DFT results

| Compound | Symmetry | Method | Coefficient of the k-linear term in the valence-band-edge spin splitting calculated with r2SCAN [eV Å] | ΔE_valley (VBM, r2SCAN) [meV] |
|---|---|---|---|---|
| tetragonal HgAgTlI₄ | #82 | r2SCAN with spin-orbit coupling | 0.32 | 0.000 |
| rhombohedral ZnPb₂Te₃ | #160 | r2SCAN with spin-orbit coupling | 2.66 | 0.000 |